First-principles data

bare amorphous HfO2, surface Hf atom (bonded to 5 O, and to Cl of the adsorbate; 1.9 Å below the adsorbate-free surface's top heavy atom) beside reacted HfCl4 (split into Cl3Hf (on Hf and O) and Cl (on Hf)), coverage 0.84 per nm² / r2SCAN ΔSCF on r2SCAN+rVV10 geometries (remark: its lab check passed, but had no case like this; one small patch, and a learned potential made the glass; its calibration, in a metal, may not carry over; other products may be lower; less sure for a transition metal in a compound) / BE(Hf 4f7/2) relative to E_vac of the surface prior to adsorption (single-line experimental calibration) 21.62 eV